1. Y$_5$Fe$_2$Au (I4/mcm): r2SCAN meta-GGA site-resolved magnetic moment (Fe) 2.42 μB
2. Cs$_2$CuMnSe$_4$ (Fddd): r2SCAN+rVV10 site-resolved magnetic moment (Cu) -0.18 μB, site-resolved magnetic moment (Mn) 2.60 μB, site-resolved magnetic moment (Se) -0.09 μB
3. Mg$_2$ZrCu (P4mm): r2SCAN meta-GGA site-resolved magnetic moment (Zr) 0.43 μB, site-resolved magnetic moment (Cu) 0.05 μB
4. CeVI$_6$ (P$\bar{3}$1m): r2SCAN+U+rVV10 site-resolved magnetic moment (Ce) 0.33 μB, site-resolved magnetic moment (V) 2.56 μB, site-resolved magnetic moment (I) -0.03 μB
5. EuGd$_2$BeO$_5$ (P2$_1$/c): r2SCAN meta-GGA site-resolved magnetic moment (Eu) -6.71 μB
6. Ag$_2$CdGaF$_8$ (P2/m): r2SCAN meta-GGA site-resolved magnetic moment (Ag) 0.33 μB
7. FeNi3 (C2/m): r2SCAN meta-GGA site-resolved magnetic moment (Fe) 3.04 μB [experimental value: FeNi3 (Pm-3m): ordered moment = 3 μB (for Fe, ordered alloy, approximate value, neutron scattering)]
8. Cr$_2$CoIr$_9$ (P4/mmm): r2SCAN meta-GGA site-resolved magnetic moment (Cr) 2.36 μB, site-resolved magnetic moment (Co) -1.95 μB
9. KCuMnTe$_3$ (P2$_1$/m): r2SCAN+rVV10 site-resolved magnetic moment (Cu) -0.04 μB, site-resolved magnetic moment (Mn) 3.79 μB
10. MnFeTe$_4$ (C2/m): r2SCAN+rVV10 site-resolved magnetic moment (Mn) 3.62 μB
11. NaCaNpCl$_6$ (P$\bar{3}$1c): r2SCAN+U site-resolved magnetic moment (Np) 3.70 μB
12. Y$_2$AgGe (P2$_1$/m): r2SCAN meta-GGA site-resolved magnetic moment (Ge) -0.03 μB
13. VPd$_5$Pt$_5$ (P1): r2SCAN meta-GGA site-resolved magnetic moment (V) -1.21 μB
14. VFe$_4$Ir (C2/m): r2SCAN meta-GGA site-resolved magnetic moment (V) -1.72 μB, site-resolved magnetic moment (Ir) 0.68 μB
15. HgPdRh2O6 (Cmmm): r2SCAN meta-GGA site-resolved magnetic moment (Pd) -0.04 μB, site-resolved magnetic moment (Rh) 0.32 μB
16. Na$_2$Cu$_2$CrSe$_4$ (C2/m): r2SCAN meta-GGA site-resolved magnetic moment (Cr) 2.98 μB
17. MgRh$_2$PtB (P4/mmm): r2SCAN meta-GGA site-resolved magnetic moment (Rh) 0.15 μB, site-resolved magnetic moment (Pt) 0.08 μB
18. MgCrF6 (R-3): r2SCAN+U site-resolved magnetic moment (Cr) 1.64 μB
19. (NH$_4$)$_2$CdNi(SCN)$_6$ (P2$_1$/c): r2SCAN+rVV10 site-resolved magnetic moment (Ni) 1.69 μB
20. GdNi$_4$RhH$_7$ (F$\bar{4}$3m): r2SCAN meta-GGA site-resolved magnetic moment (Gd) 6.97 μB, site-resolved magnetic moment (Ni) -0.27 μB, site-resolved magnetic moment (Rh) 0.09 μB
21. Na2Cr2VSe6 (C2/m): r2SCAN meta-GGA site-resolved magnetic moment (Cr) 2.92 μB, site-resolved magnetic moment (V) 1.55 μB
22. CeHg2In3Cl6 (C2/m): r2SCAN+U site-resolved magnetic moment (Ce) 0.99 μB
23. TlCaUBr$_6$ (P$\bar{3}$1c): r2SCAN+U site-resolved magnetic moment (U) 2.79 μB
24. LiBaNpF$_8$ (I$\bar{4}$): r2SCAN meta-GGA site-resolved magnetic moment (Np) 1.80 μB